[r²SCAN+rVV10 with HSE06 band edges] β-gallium monosulfide, Se substitutional on S, in the growth environment that most promotes this defect: E_form at the VBM (q = 0) = 0.03 eV